First-principles data

At the r2SCAN+rVV10 and r2SCAN level, Ba2P7Br in P21/m shows a mean longitudinal polar phonon of 17 meV.

At the r2SCAN+rVV10 and r2SCAN level, monoclinic zirconium trichloride (ZrCl₃) in C2/m shows a mean longitudinal polar phonon of 32 meV.

According to r²SCAN, hexagonal sodium arsenide (Na₃As) in P6₃/mmc has a mean longitudinal polar phonon of 22 meV.

At the r²SCAN level, orthorhombic inverse perovskite Ca₃GeO in Pnma shows a mean longitudinal polar phonon of 30 meV.

At the r²SCAN level, tetragonal MgZrN₂ in I4₁/amd shows a mean longitudinal polar phonon of 81 meV.

According to r2SCAN+rVV10 and r2SCAN, BaGaAlS4 in P4/nbm has a mean longitudinal polar phonon of 33 meV.

According to r²SCAN, monoclinic YScO₂Te in P2₁/m has a mean longitudinal polar phonon of 44 meV.

According to r2SCAN+rVV10 and r2SCAN, Na3Sr3GaP4 in P63mc has a mean longitudinal polar phonon of 32 meV.